Calculated properties

When Ni incorporated on the Ga sublattice (Ni_Ga) in ZB AsGa (neutral charge state, spin magnetic moment 3 μB) is calculated with HSE (remark: from a small supercell, whose images affect the defect strongly), the isotropic on-site force constant of Ni is 8.6 eV/Å².